First-principles data

an isolated pair of neutral F and Hg atoms, lowest electronic state found, classical scattering by the repulsive part of the potential, by centre-of-mass energy
functional: scalar-relativistic LDA
remark: not checked against measurements
diffusion cross section at 100 eV: 3.32 Å²
diffusion cross section at 300 eV: 2.03 Å²
diffusion cross section at 1000 eV: 1.06 Å²
diffusion cross section at 3000 eV: 0.518 Å²

hydrolysis of the Si–Sn bond in the SiGeSn cluster model SiH3-SnH3 by H2O in aqueous solution, direct pathway with no adduct intermediate, in pure water, 3 extra water molecules treated explicitly
functional: r2SCAN-D4/SMD//B3LYP-D4
remark: this method missed its lab check; the change with temperature is unreliable
decadic logarithm of the Eyring–Polanyi rate per bond in s⁻¹ at 80 °C in neat water: 1.9
decadic logarithm of the Eyring–Polanyi rate per bond in s⁻¹ at 160 °C in neat water: 2.8

GaAs (F-43m) with O on 6.25% of the As sites (1.4×10²¹ cm⁻³), periodic array of neutral dopants, at the undoped r2SCAN lattice, no spin-orbit coupling
functional: TASK on r2SCAN geometries
remark: not checked against measurements; its carriers are neither clearly free nor bound
VBM energy of the doped crystal relative to the pristine VBM, after alignment at the host cores: -0.155 eV
Bloch character retained by the valence band edge: 85 %
O share of the VB edge: 2.0 %

the Σ21 (541)[-111] symmetric tilt grain boundary in bcc Nb
functional: r2SCAN
remark: not checked against measurements
W_sep (perfect crystal, cleaved on the boundary planes): 4.74 J m-2

ZnF2 (110) surface, reaction Zn* + 2 F* + 2 Hacac(g) → Zn vacancy + Zn(acac)2(g) + 2 HF(g) at a top Zn atom (originally bonded to 5 F), 1.65 nm^2 surface supercell
functional: ωB97M-V//r2SCAN+rVV10
remark: r2SCAN+rVV10 missed its lab check on which materials etch
net reaction energy per atom removed: 2.69 eV

Σ39 (752)[-111] symmetric tilt grain boundary in CsCl-type NiAl
functional: r2SCAN
radius of the largest empty sphere, measured to the nearest atom center: 2.00 Å

1L MoS2 covered by amorphous HfO2, model's 20 Hf atoms bonded to six O in the amorphous HfO2 in a stack
functional: PBEsol on HSE06+D3(BJ) geometries
remark: atoms' shifts narrowly missed their lab check; one small model of the interface; the frozen core made Hf's shifts 21% too large in test molecules
mean initial-state ΔBE(Hf 4f) relative to the a-HfO2 interior average: -0.13 eV
lower end of the range of initial-state Hf 4f binding energy shifts from the average line inside the amorphous HfO2: -0.84 eV
highest Hf 4f core-level BE shift excluding final-state effects, referenced to the mean line inside the amorphous HfO2: 0.38 eV

gas-phase dissociative ionization e⁻ + SiH(NHtBu)2 → SiH(NHtBu)⁺ + NHtBu + 2 e⁻
functional: r2SCAN-D4//ωB97X-D3(BJ)
remark: not checked against measurements
thermochemical threshold at 0 K: 10.20 eV

gaseous VMe3, name: trimethylvanadium
functional: ωB97M-V//ωB97X-D3(BJ)
remark: not checked against measurements
vertical IP: 8.02 eV
adiabatic ionization energy (rearranged cation): 6.51 eV
vertical electron affinity: 0.74 eV
adiabatic electron affinity (AEA): 1.09 eV
vertical detachment energy of the anion: 1.28 eV

hydroxylated monoclinic HfO2(001), with 7.6 bridging OH per nm², etch step *Hf + *OH + HCl(g) → *Hf-Cl + H2O(g) (HCl turning OH into H2O), 1.06 nm² cell
functional: r2SCAN+rVV10
length of the newly formed Hf-Cl bond in the product: 2.73 Å

CHNH2* → NH2* + CH* on Si-terminated IrSi(011) (b < a < c)
functional: harmonic transition-state theory on rev-vdW-DF2
remark: this method missed its lab check on barriers
log10(kf/s⁻¹) at 200 °C: 8.4
log10(kf/s⁻¹) at 300 °C: 9.3
log10(kf/s⁻¹) at 400 °C: 9.9
log10 of the reverse rate constant in s⁻¹ at 300 °C, per site at unit coverages: 7.7

the gas-phase reaction TaF4(OtBu) → TaF3(OtBu) + F
functional: CCSD(T)//PBE0-D3(BJ)
bond dissociation enthalpy, ΔH_298: 592.2 kJ mol⁻¹